Computed values

Calculations on sulfur-site tellurium (site 2 of 3) in Pd1 S6 Ta2 in C2/m (1/18 substitution) with DFT-LDA yield a density of states within about 0.4 eV of the Fermi level of 0.168 states/eV per atom. With mBEEF, we obtain for Cr3Fe2Al6 in Immm a density of states within about 0.4 eV of the Fermi level of 0.376 states/eV per atom, a spin polarisation near the Fermi level of -9.95 % and a largest spin moment on one atom of 3.498 μB. Calculations on Rh9BiP5 in P1 (close pair) with HSE06 hybrid DFT yield a density of states within about 0.4 eV of the Fermi level of 0.289 states/eV per atom. Calculations on neutral interstitial germanium in Ge2 Ni7 Pd1 Si6 in Pm (32-atom supercell) with r2SCAN meta-GGA yield a density of states within about 0.4 eV of the Fermi level of 0.311 states/eV per atom. Calculations on magnesium-site calcium (next to 3 Al, 3 Ir, 4 Mg and 1 Pt) in Al2 Ir1 Mg4 Pt1 in P-6m2 (1/16 substitution) with DFT-LDA yield a density of states within about 0.4 eV of the Fermi level of 0.426 states/eV per atom. With DFT (PBEsol), we obtain for In1 Pd1 in Pm-3m a density of states within about 0.4 eV of the Fermi level of 0.366 states/eV per atom. With vdW-DF3-opt2, we obtain for aluminum-site bismuth in CaF2-type platinum dialuminide (1/16 substitution) a density of states within about 0.4 eV of the Fermi level of 0.388 states/eV per atom. With DFT-LDA, we obtain for Ag substituting for Pt (next to 8 Pt, 2 Sb and 2 Zn) in Pt6ZnSb in P4/mmm (1 in 24) a density of states within about 0.4 eV of the Fermi level of 0.467 states/eV per atom. Calculations on Al2 Hf1 Pd8 in Immm with HSE06 hybrid DFT yield a density of states within about 0.4 eV of the Fermi level of 0.253 states/eV per atom. With HSE06 hybrid DFT, we obtain for nickel-site copper in Ni1 Rh7 in Fm-3m (1/4 substitution) a density of states within about 0.4 eV of the Fermi level of 0.789 states/eV per atom, a spin polarisation near the Fermi level of -12.87 %, a net spin moment of the cell of 10.55 μB and a largest spin moment on one atom of 1.361 μB. With HSE06 hybrid DFT, we obtain for a neutral titanium vacancy in Al1 Pt2 Ti1 in P4/mmm (biaxially strained by -1% in the (001) plane, cell of 48 atoms) a density of states within about 0.4 eV of the Fermi level of 0.385 states/eV per atom. Calculations on indium-site magnesium (site 1 of 2) in Ca1 In6 Sn1 in P4/mmm (1/24 substitution) with DFT (PBEsol) (remark: doubtful) yield a density of states within about 0.4 eV of the Fermi level of 0.429 states/eV per atom.